{"formula": "Ir3TiAl4", "sg": "#10", "xc": "PBEsol+DMFT", "largest paramagnetic-state d-shell local moment at long times [Bohr magnetons]": 0.220, "largest unscreened (instantaneous) d-shell local moment [Bohr magnetons]": 1.633, "quasiparticle mass enhancement 1/Z": 1.115}
{"formula": "KIrTe2", "sg": "#164", "xc": "SevenNet-0 (machine-learned potential)", "lowest optical phonon frequency at Γ (imaginary shown as negative) [1/cm]": 64.05}